Computed values

MACE-MPA-0 (machine-learned potential) run on cubic ordered MgAuAl₀.₇₅Ga₀.₂₅ (P4̄3m) finished: lowest zone-center optical phonon frequency (negative if imaginary) = 60.53 cm-1